Calculated properties

Formula  Space group  System  Functional  Remark  Result
an isolated pair of neutral Na atoms  -  lowest electronic state found  scalar-relativistic r2SCAN  -  ε_HOMO(R = 1.4 Å) -3.72 eV; ε_HOMO(R = 1.5 Å) -3.68 eV; ε_HOMO(R = 1.6 Å) -3.64 eV; ε_HOMO(R = 1.8 Å) -3.57 eV; ε_HOMO(R = 2 Å) -3.49 eV; ε_HOMO(R = 2.2 Å) -3.42 eV
peroxide defect (q = +2) formed by hole self-trapping in amorphous Ga-Zn oxide with Ga:Zn = 1:2  -  on atoms within a few Å of an O site at the top of the valence band, originally bonded to Zn at 1.81 Å, Zn at 1.89 Å, Zn at 1.89 Å  HISS  a learned potential made the glass; not checked against measurements, and a related check on crystals missed; a single hole may be bound too weakly; one site in one model; includes a lasting rearrangement of the glass; a lower form of another sort isn't counted  effective U of the defect -1.03 eV
a-HfO₂ on a-SiO₂  -  O atom (bonded to 3 Hf at 2.05 to 2.29 Å; 2.8 Å from the defect's centre; 1.7 Å into the amorphous HfO2 from the interface) at Ti on Hf's site (charge -3; spin moment 1 μB; at the interface) in a stack  PBEsol ΔSCF on HSE06 geometries  atoms' shifts narrowly missed their lab check; one small model of the interface; the mean of any spin-split line; includes a wider rearrangement of the stack; atoms move off their sites  defect-induced shift in the O 1s binding energy of the same atom -1.87 eV
gas-phase reaction Ni(CO)3(thf) → Ni(CO)3 + THF  -  thf: tetrahydrofuran  ωB97M-V//PBE0-D3(BJ)  this method missed its lab check  BDE at 298 K 33.9 kJ/mol; Δ_rG (298 K, 1 bar) -11 kJ/mol; Δ_rG (500 K, 1 bar) -44 kJ/mol; Δ_rG (700 K, 1 bar) -77 kJ/mol
amorphous HfO₂ with 6.7 OH per 100 Å² of surface  -  reaction O-[C4H12NSi]* + HfCp2Cl2 → O-Hf(C5H5)2Cl* + [C4H12NSi]Cl (HfCp2Cl2 = dichlorobis(cyclopentadienyl)hafnium) at a full inhibitor layer of bis(dimethylamino)dimethylsilane (bound by SiMe2(NMe2)2 + H* → SiC4H12N* + C2H7N; 1.7 per nm²), less one molecule per cell,, 1.19 nm² cell  optB88-vdW//r2SCAN+rVV10  not checked against measurements; one patch of a glass that a learned potential made  energy change of reaction from isolated reactants to adsorbed products 0.59 eV; ΔE_rxn (separated reactants → separated products) 0.70 eV
gaseous RhI(CO)3  -  name: tricarbonyliodorhodium  ωB97M-V without VV10//ωB97X-D3(BJ)  not checked against measurements  isotropic static electronic polarizability 17.3 Å³
the gas-phase reaction HfCpCl3 + HOSiH2OSiH2OH → Hf(OSiH2OSiH2OH)Cl3 + CpH  -  second reactant: a molecular model of a pair of neighbouring silanols; surface modeled: silica  ωB97X-D3(BJ)  -  bond length r(Hf–C) (reactant 1, reacting bond) 2.47 angstrom; Hf–C Mayer bond order in the first reactant (reacting bond) 1.82; Hirshfeld charge of Hf in the first reactant 0.56 e; H-O distance (shorter reacting bond in the second reactant) 0.96 Å; H-O Mayer bond order (shorter reacting bond in the second reactant) 0.94; H-O distance (longer reacting bond in the second reactant) 0.97 Å
HZO (HfZrO₄)  P-1  Cuᵢ, an ordered alloy  G₀W₀@r2SCAN + r2SCAN relaxation energies  a lower state may be missing; less sure for a partly filled d or f shell; the host's gap may be too narrow; not converged with the cell's size; not checked against measurements  ε(2+/3+) − E_v 0.89 eV; ε(+/2+) − E_v 2.43 eV; ε(−/+) − E_v 4.86 eV
gallium nitride (GaN)  -  Nᵢ–Hᵢ pair, charge 0  r²SCAN  such values missed their lab check  N 1s binding energy shift relative to defect-free bulk in the initial-state approximation (single atom 0.5 Å from the defect centre) 0.96 eV; N 1s binding energy shift relative to defect-free bulk in the initial-state approximation (single atom 1.7 Å from the defect centre) -0.48 eV; N 1s binding energy shift relative to defect-free bulk in the initial-state approximation (single atom 2.5 Å from the defect centre) -0.06 eV; N 1s binding energy shift relative to defect-free bulk in the initial-state approximation (single atom 2.6 Å from the defect centre) 0.25 eV; N 1s binding energy shift relative to defect-free bulk in the initial-state approximation (single atom 2.7 Å from the defect centre) -0.13 eV; N 1s binding energy shift relative to defect-free bulk in the initial-state approximation (single atom 2.8 Å from the defect centre) 0.08 eV
2H-WSe2  P63/mmc  O on Se's site, 2H polytype, at the measured lattice, charge 0, atom: Se with 3 W at 2.52 to 2.53 Å, 4.2 Å from the defect  r2SCAN ΔSCF  such values missed their lab check, which had only other elements  Se 3d XPS chemical shift relative to the defect-free host 0.07 eV; Se 3d initial-state CLS vs. defect-free bulk 0.05 eV; final-state contribution to the Se 3d core-level shift relative to the perfect crystal 0.02 eV
nickel disilicide (NiSi₂)  -  A-type step on the (111) surface, fluorite structure, unreconstructed, terrace ending in a whole Si-Ni-Si layer, one layer high, from the vicinal (335) surface with terraces 12.1 Å wide, lowest-energy edge termination in PBEsol at midway chemical potentials, whose least coordinated atom is Si with 5 neighbours, stoichiometric  PBEsol  such dipoles came out smaller than the few measured ones  step dipole moment per repeat unit (positive when it reduces the work function) -0.319 D
bare W(110) versus amorphous Si₃N₄ with 4.3 NH₂ and 4.3 NH per nm²  -  initial uptake of bis(cyclopentadienyl)dimethylhafnium after the inhibitor butanal (100 Pa; a layer with a one-molecule gap in each cell wherever it stays), precursor at 10 Pa  transition-state theory on optB88-vdW//r2SCAN+rVV10 (no better than guessing on published processes)  r2SCAN+rVV10 missed its lab check on sticking probabilities; first steps on ideal surfaces, not a film's selectivity; one patch of a glass that a learned potential made; the slab has a lower form; this approach missed its lab check on selectivity; uptake on W(110) is rough  log10 of the uptake rate ratio of W(110) to Si₃N₄ at 150 °C 5.7; log10 of the uptake rate ratio of W(110) to Si₃N₄ at 250 °C 4.2
dissociation step H₂(a) → 2 H(a) over Ru(0001) with a Cp ligand density of 1.3 nm⁻²  -  1.59 nm² cell  RPBE//rev-vdW-DF2  -  transition-state energy relative to the adsorbed reactant 0.01 eV; reverse E_a relative to isolated adsorbed products 0.73 eV; apparent activation barrier, referenced to the gas-phase reactant -0.20 eV
bixbyite indium oxide  Ia-3  V_{In}–N_{O} pair, charge +2, C1 symmetry, local vibrational mode: the 2nd highest of 3 found about its light atoms, an asymmetric O-N-O stretch  HSE06 at r2SCAN's lattice  its lab check passed, but had no case like this; the defect has a further local mode, which wasn't calculated  vibrational frequency in the harmonic approximation 1310 1/cm
planar-constrained hexagonal h-AlN with 16.7% of the cations replaced by Sc  -  clamped to the wurtzite phase's (0001) plane at -2% biaxial strain, one quasi-random Al40Sc8N48 cell  HSE06 on r2SCAN+rVV10 geometries  not checked against measurements  ΔE_v (E_v minus that of the wurtzite film, anion-referenced) 1.69 eV; lowest unoccupied level with respect to that of the wurtzite film, using the anions for alignment -0.45 eV
gas-phase dissociation VO(OMe) → V(OMe) + O  -  -  PBE0-D3(BJ)//ωB97X-D3(BJ)  not checked against measurements  bond strength (BDE, 0 K) 6.18 eV